Crystal, Case, Method, Remark, Result
otherwise H-covered Si(110), "band of the antisymmetric C-H stretch of CH3 bonded to Si (2 modes per cell) at the reacting site after the step SiH3CH3(g) → SiH2CH3* + H* (at two bonded surface atoms (bare Ge and bare Ge)), 1.3 nm² cell", PBEsol, "not checked against measurements; the product may have lower forms; rough, from few k-points", sum of the two in-plane components of the infrared intensity per cell 1.6 km/mol
amorphous ternary oxide containing indium and gallium in a mole ratio of 1 to 5, "Ga atom (neighbours O at 1.84, 1.85 and 1.97 Å; nearest metal In at 2.99 Å; 2.13 Å from the defect) with the most spin in its sphere at an O vacancy with one H 3.1 Å away (charge 0; as a hydroxyl; the missing O was bonded to 1 In and 2 Ga; the metals nearest to the vacant site are Ga at 1.5 Å, Ga at 1.5 Å, Ga at 3.0 Å, In at 3.0 Å and In at 3.4 Å)", LAK on r2SCAN geometries, not checked against measurements; a learned potential made the glass; the isotropic part lacks core polarization; this form is never the stable one in HSE06, isotropic ⁶⁹Ga hyperfine interaction A_iso 3954 MHz; principal value of A(⁶⁹Ga) with the smallest magnitude 3861 MHz; intermediate-magnitude ⁶⁹Ga A-tensor principal component 3864 MHz; principal ⁶⁹Ga HFCC (largest in magnitude) 4136 MHz
"hexagonal SiC (4H, P6₃mc) containing 7.6×10²⁰ V atoms/cm³ in place of 1.56% of the Si atoms", "periodic array of neutral dopants, site beside 4 C (quasi-cubic), at the undoped r2SCAN lattice, site symmetry m, no spin-orbit coupling", r2SCAN, "not checked against measurements; another form is close in energy, and other methods may prefer it", M_tot per dopant 1 μB; magnetic moment of the vanadium atom 0.97 μB; contribution of V's neighbours to the magnetic moment -0.08 μB
Ga segregated at the Σ3 (112)[11̄0] symmetric tilt grain boundary in fcc Cu, one solute atom per 0.63 nm², r2SCAN, only its sign was checked against measurements, "Rice-Wang ΔW_sep per solute, no solute migration to a better surface site after cleavage (< 0 embrittling) -0.39 eV; change in ideal work of separation per area, solute remaining where cleavage leaves it -0.10 J/m²"